{"compound": "Al7PAs6", "space_group": "R3m", "method": "PET-MAD-S 1.6 (machine-learned potential)", "remark": "without LO-TO splitting", "top zone-centre optical mode [cm-1]": 441}